| crystal | symmetry | system | functional | result |
|---|---|---|---|---|
| BaAg$_2$Zn | No. 166 | - | r2SCAN meta-GGA | density of states within about 0.2 eV of the Fermi level 0.493 states/eV per atom; mean Fermi velocity 6.230 10⁵ m/s; Drude plasma energy (mean over directions) 5.056 eV; Drude plasma energy (in the basal plane) 5.784 eV; Drude plasma energy (along c) 3.127 eV; resistivity times mean free path, ρλ (mean over directions) 15.39 10⁻¹⁶ Ω m² |
| CuZnSb | Cmcm | on the lattice of CuZnBi | HSE06 hybrid DFT | density of states within about 0.2 eV of the Fermi level 0.265 states/eV per atom |